Calculations on (111) cleavage through a layer of substitutional Ir on Co sites in cobalt disilicide (CoSi₂) in No. 225 (fluorite-type structure, 2.05 Ir per nm² or 1 per 4 primitive cells of the plane, neutral cell, cut between atomic planes 1.53 Å apart, with Si outermost on both sides) with r2SCAN meta-GGA (remark: not checked against measurements) yield a segregation energy per Ir atom from the bulk to the relaxed fracture surface (negative for an embrittler) of -0.46 eV, a change in relaxed work of separation ΔW_sep/W_sep,0 relative to the pure crystal of -4.5 % and a relaxed work of separation W_sep (both surfaces combined) of 3.21 J/m^2.